Simulation summary

rev-vdW-DF2 gives MoO$_2$Br_ad on the Si termination of tetragonal MoSi$_2$(112) already bearing O adatoms at an areal density of 12.1 nm⁻² (in-plane cell area 1.24 nm²) (remark: the surface itself rearranges; the layer has a lower arrangement that the search missed; may include a further rebuilding of the surface) a nearest surface Si distance from adsorbate Mo of 2.53 angstrom, a nearest surface Si distance from adsorbate Br of 2.78 angstrom, a nearest surface Si distance from adsorbate O of 1.70 angstrom, a d(Mo–Br) in the adsorbate of 2.48 angstrom and a maximum Mo-O bond length within the adsorbate of 1.88 angstrom.